First-principles data

When an ordered monolayer of the carboxylic acid C8H8O2 (R-COOH → RCOO* + ½ H2, R = benzyl) on Al(111) (clean surface) (3.63 molecules/nm², 1 per cell) is calculated with BEEF-vdW on rev-vdW-DF2 geometries (remark: not checked against measurements), the work function of the uncoated surface is 4.29 eV. When an ordered monolayer of the carboxylic acid C9H18O2 (R-COOH → RCOO* + ½ H2, R = octyl) on Ir(111) (clean surface) (3.93 molecules/nm², 1 per cell) is calculated with rev-vdW-DF2 (remark: not checked against measurements), the work function of the uncoated surface is 5.78 eV. When an ordered monolayer of the thiol C8H18S (R-SH → RS* + ½ H2, R = octyl) on Cu(110) (clean surface) (4.46 molecules/nm², 2 per cell) is calculated with r²SCAN+rVV10 on rev-vdW-DF2 geometries (remark: not checked against measurements), the work function of the uncoated surface is 4.55 eV. We ran BEEF-vdW on rev-vdW-DF2 geometries on an ordered monolayer of C6H6O (R-OH → RO* + H*, R = phenyl, H* on a surface anion) on adsorbate-free RuO2(110) (2.55 molecules/nm², 1 per cell) (remark: not checked against measurements; r2SCAN+rVV10's magnetism here may be an artefact) and found that its work function of the uncoated surface is 5.78 eV.